First-principles data

CaK2Se2 (calcium potassium selenide) in P-3m1, -0.8% biaxial strain parallel to (10-10); PBEsol; E_strained − E_unstrained 0.638 meV per atom; average in-plane stress (tensile positive) -0.282 GPa
F in R-3m, at 2 GPa; r²SCAN+D3(BJ) (remark: doubtful: two programs disagree under rVV10); directionally averaged hole effective mass (harmonic mean) 3.342 m₀
Se6 Sn7 Te1 in C2/m, at the lattice parameters of Ge7Se6Te; mTASK; mean density of states in a window of roughly ±0.4 eV centred on EF 0.073 states/eV per atom
Ge5 Mg1 Se4 Te2 in Pmm2; LDA; V/N 23.2 A^3/atom